Computed values

Compound; Space group; System; Theory; Remark; Result
GaN (P63mc) at a doping level of 1.2×10²¹ cm⁻³ (2.78% substitution of N by Sn); -; periodic array of neutral dopants, at the undoped r2SCAN lattice, no spin-orbit coupling; TASK on r²SCAN geometries; not checked against measurements; "theoretical mean energy of the third-lowest minority-spin impurity band in the gap (above the valence band edge) 2.14 eV; theoretical bottom of the third-lowest minority-spin impurity band in the gap (above the valence band edge) 2.00 eV; theoretical top of the third-lowest minority-spin impurity band in the gap (above the valence band edge) 2.35 eV; filling of the third-lowest minority-spin impurity band in the gap 14 %; share on Sn of the third-lowest minority-spin impurity band in the gap 35 %; share on Sn's neighbors of the third-lowest minority-spin impurity band in the gap 24 %"
transition state of the gas-phase reaction CoCp(CO)2 + SiH(OSiH3)3 → CoH(CO)2 + Si(OSiH3)3(cyclo[CHCHCHCHCH]); -; "singlet path; second reactant: a molecular model of a hydride; surface modeled: silica"; ωB97X-D3(BJ); spin-contaminated; "Co-C distance (breaking bond) 2.12 Å; Co-C Mayer bond order (breaking bond) 1.65; Si-H distance (breaking bond) 1.59 Å; Si-H Mayer bond order (breaking bond) 0.57; Co-H distance (forming bond) 1.66 Å; Co-H Mayer bond order (forming bond) 0.34"
reaction SiI* + H* → HI* + Si* on Si-terminated NiSi2(111) precovered with 15.6 Si per nm²; -; 1.15 nm² cell; rev-vdW-DF2; "this method missed its lab check on clean surfaces' barriers; an adsorbed state may be short-lived; the surface itself rearranges; no saddle, and the path may rise further"; energy of the proposed path's top above the separately adsorbed products 0.41 eV
reaction ScCp2Cl* → ScCp2* + Cl* on Al/Sc-terminated Al3Sc(111) precovered with 2.5 (Cp) per nm²; -; 2.03 nm² cell; harmonic transition-state theory on RPBE//rev-vdW-DF2; "the surface itself rearranges; any barrier to entering the layer is left out; may be too fast, as any rise to the separated fragments isn't counted"; log10 of the reaction probability per collision from the gas (300 °C, if the layer doesn't block it) -17.3
Al3Hf; I4/mmm; free-standing 2.35 nm thick (112) film, D022 structure, 10 atomic layers, 300 K, current along [11-1]; PBEsol on rescaled r²SCAN geometries; not checked against measurements; "ballistic conductance per width (Fermi level shifted by -0.2 eV) 11.1 G₀/nm; ballistic conductance per width (Fermi level shifted by -0.1 eV) 10.7 G₀/nm; ballistic conductance per width (Fermi level shifted by +0.1 eV) 10.2 G₀/nm; ballistic conductance per width (Fermi level shifted by +0.2 eV) 9.09 G₀/nm"
gas-phase abstraction ScCp2Cl + CH3 → ScCp2 + CH3Cl; -; -; PBE0-D3(BJ)//ωB97X-D3(BJ); the same calculation in ωB97M-V missed its lab check on transition metals' reaction enthalpies; reaction enthalpy at 298 K 127.4 kJ/mol
otherwise hydrogen-covered germanium (001)-(2×1) surface; -; reaction In(CH3)3(g) → In(CH3)2* + CH3* (dissociative adsorption) at the two atoms of one dimer (bare Ge and bare Ge), 2.56 nm² cell; r²SCAN+rVV10; not checked against measurements; "adsorption energy before reaction (negative if bound) -0.83 eV; reaction energy (from the separated reactants to the product) -2.53 eV"
amorphous In-Zn oxide (In:Zn = 1:1); -; "O atom (bonded to 1 In and 3 Zn; 3.57 Å from the defect) at interstitial H (charge -1; as a hydroxyl; nearest metals Zn at 2.5 Å, In at 2.6 Å, In at 2.8 Å, Zn at 2.8 Å and In at 3.5 Å)"; DFT-r2SCAN; "such values missed their lab check; a learned potential made the glass; it may ionize in a larger cell; metals trap two of the electrons, and in HSE06 such forms are almost never as stable as charge +1; includes a lasting rearrangement of the glass"; "quadrupole coupling C_Q of ¹⁷O -2.94 MHz; field-gradient asymmetry η 0.11"